Calculated properties

diffusion of the pair of substitutional Sn and a vacancy on Al sites along the (211) twin boundary in θ-CuAl2 by DFT-r2SCAN (remark: not checked against measurements; a lower path may exist) → E<sub>m</sub> along [01-1] 1.07 eV, migration energy in the plane, orthogonal to [01-1] 1.07 eV, minimum migration barrier over directions, relative to the bulk value 0.28 eV, migration barrier in the easiest direction minus the bulk's, plus the segregation energy -0.50 eV
4H-polytype SiC(0001) otherwise covered by H, reaction SiCl4(g) → SiCl3* + Cl* (dissociative adsorption) at two neighbouring top atoms (bare Si and bare Si), surface cell area 0.98 nm² by r2SCAN+rVV10 → product-state bond length of the newly formed Si–Si bond 2.55 angstrom, product-state bond length of the newly formed Cl–Si bond 2.07 angstrom
amorphous gallium-zinc oxide (5:1 Ga:Zn), Ga atom (bonded to 5 O; 3.35 Å from the defect) at an O vacancy holding one H (charge -1; as H on metal; the missing O was bonded to 3 Ga; nearest metals Ga at 1.8 Å, Ga at 1.8 Å, Ga at 2.5 Å, Ga at 3.4 Å and Ga at 3.7 Å) by HSE06 on r2SCAN geometries (remark: such values missed their lab check; a learned potential made the glass; metals trap two of the electrons) → ⁷¹Ga quadrupole coupling C_Q (eQV_zz/h) 21.1 MHz
amorphous SiO<sub>2</sub> on an amorphous InGaZnO<sub>4</sub> substrate (structural model 2), Si atom (bonded to 1 F at 1.57 Å and 3 O at 1.59 to 1.61 Å; bonded to the added F; 3.7 Å into the amorphous SiO2 from the interface) at an O vacancy with added 2 F (charge 0; 5.3 Å into the amorphous SiO2 from the interface) in a stack by PBEsol ΔSCF on HSE06 geometries (remark: atoms' shifts narrowly missed their lab check; one small model of the interface; the frozen core made Si's shifts 12% too large in test molecules) → ΔE<sub>B</sub>(Si 2p) referenced to the average line position inside the a-SiO<sub>2</sub> layer without the defect 0.08 eV, Si 2p core-level shift in the initial-state approximation, relative to the average for atoms inside the amorphous SiO<sub>2</sub> in the absence of the defect 0.00 eV, core-hole screening part of the silicon 2p XPS peak shift from the mean position inside the defect-free amorphous SiO<sub>2</sub> layer 0.08 eV